First-principles data

Crystal	Symmetry	Theory	Remark	Result
Mg2VSe4F	P21/m	r2SCAN+rVV10	-	ΔEf -1.45 eV per atom
monoclinic Y₂ZnGeO₆	P2₁/c	DFT (r2SCAN)	-	ΔEf -2.80 eV per atom
hexagonal HfS₂	P6₃mc	r2SCAN+rVV10	-	magnetic moment per atom 0.00 Bohr magnetons per atom
triclinic Mo₃O₅	P-1	r2SCAN+U	-	V/N 11.9 Å³/atom
Co2B2O3Se3	P3	r2SCAN+rVV10	the magnetic order is undecided	max. atomic moment 1.79 μ_B; volume magnetization μ0M 0.03 T; unsigned degree of spin polarisation at EF 9 %; E(lowest non-FM order) − E(FM) -5 meV per magnetic atom
spinel V₃O₄	-	DFT (r2SCAN)	-	computed bandgap of the Li-filled structure 0.00 eV
hexagonal Ti₄Cr₂C₅As	P6₃/mmc	DFT (r2SCAN)	-	V/N 10.8 Å³/atom
Ba2TiF6	P21	r2SCAN+U	-	max. atomic moment 1.38 μ_B; volume magnetization μ0M 0.00 T; E(lowest non-FM order) − E(FM) -4 meV per magnetic atom